{"formula": "tetragonal Ir3AuZn4", "sg": "I4/mmm, no. 139", "xc": "r2SCAN", "average Bader volume per Ir atom [Å3]": 18.1, "average Bader volume per Au atom [Å3]": 18.0, "average Bader volume per Zn atom [Å3]": 9.8}
{"formula": "cubic BaCuGa", "sg": "P2_13, no. 198", "xc": "r2SCAN", "V/N [Å³/atom]": 26}
{"formula": "Ni3Cu2Zn2", "sg": "C2/m", "xc": "r2SCAN", "formation energy per atom [eV atom⁻¹]": -0.1}
{"formula": "monoclinic Y3Au4Ga2", "sg": "C2/m, no. 12", "xc": "r2SCAN", "spectral width of the hyperbolic regime [eV]": 0.00, "average interband dielectric loss factor ε″ over the 800–2500 nm band": 36}
{"formula": "tetragonal InCrCl2F", "sg": "P4/mmm, no. 123", "xc": "r2SCAN+U", "spacing between the uppermost valence band and the next one of like spin [eV]": 1.03}
{"formula": "VFe2Ni", "sg": "P4/mmm", "xc": "r2SCAN", "V/N [Å³/atom]": 12}
{"formula": "hexagonal La2SiTe", "sg": "P6_3/mmc, no. 194", "xc": "r2SCAN+rVV10", "average Bader volume per La atom [Å3]": 24.5, "average Bader volume per Si atom [Å3]": 38.0, "average Bader volume per Te atom [Å3]": 44.7}
{"formula": "trigonal Mn2CrO6", "sg": "P-31m, no. 162", "xc": "r2SCAN+U", "Mn–O nearest-neighbor distance [Å]": 1.88, "Cr–O nearest-neighbor distance [Å]": 1.94}
{"formula": "monoclinic Zr2Nb4C3As3", "sg": "C2/c, no. 15", "xc": "r2SCAN", "formation energy per atom [eV atom⁻¹]": -0.9}
{"formula": "Nb6Mo5Al", "sg": "Immm", "xc": "r2SCAN", "bare conduction-electron plasma energy Ep [eV]": 4.56, "smallest principal value of unscreened ħω_p [eV]": 4.24, "lowest plasmon energy [eV]": 15.27, "plasmonic quality factor −ε1/ε2 at 633 nm": 0.14, "total solar absorptance of an opaque surface [%]": 35, "light transmittance τv of a 10 nm layer [%]": 15}
{"formula": "monoclinic La4O2Se3", "sg": "C2/m, no. 12", "xc": "r2SCAN", "La 5d projected DOS at the Fermi level (states/eV per La atom)": 0.59, "La 4f projected DOS at the Fermi level (states/eV per La atom)": 0.13, "O 2p projected DOS at the Fermi level (states/eV per O atom)": 0.045, "Se 4p projected DOS at the Fermi level (states/eV per Se atom)": 0.042}
{"formula": "monoclinic LiCaInN2", "sg": "P2_1/c, no. 14", "xc": "HSE06", "computed band gap Eg [eV]": 2.1}
{"formula": "Pr3Si2S8Cl", "sg": "C2/c", "xc": "r2SCAN shifted to the HSE06 gap", "refractive index n (λ → ∞)": 2.35, "electronic dielectric constant": 5.50, "refractive index at a wavelength of 589 nm": 2.45, "long-wavelength birefringence": 0.050, "Δn(589 nm)": 0.064, "Abbe no.": 18}
{"formula": "tetragonal Sr2Cu3ZnSb4", "sg": "P-4m2, no. 115", "xc": "r2SCAN", "number of electrons in occupied 3d states per Cu atom": 9.8, "occupied Cu 3d band center relative to the Fermi level [eV]": -3.31, "number of electrons in occupied 3d states per Zn atom": 10, "occupied Zn 3d band center relative to the Fermi level [eV]": -8.12, "number of electrons in occupied 5s states per Sb atom": 1.8, "occupied Sb 5s band center relative to the Fermi level [eV]": -9.85}
{"formula": "rhombohedral Y3Ni8Pt", "sg": "R3m, no. 160", "xc": "r2SCAN", "mean atoms-in-molecules (AIM) charge on Y [e]": 1.58, "mean atoms-in-molecules (AIM) charge on Ni [e]": -0.47, "mean atoms-in-molecules (AIM) charge on Pt [e]": -1.02}
{"formula": "rhombohedral Ca4PuH10", "sg": "R-3m, no. 166", "xc": "r2SCAN", "number of electrons in occupied 6d states per Pu atom": 2.2, "occupied Pu 6d band center relative to the Fermi level [eV]": -3.40, "number of electrons in occupied 5f states per Pu atom": 5.4, "occupied Pu 5f band center relative to the Fermi level [eV]": -0.96, "number of electrons in occupied 1s states per H atom": 1.5, "occupied H 1s band center relative to the Fermi level [eV]": -3.84}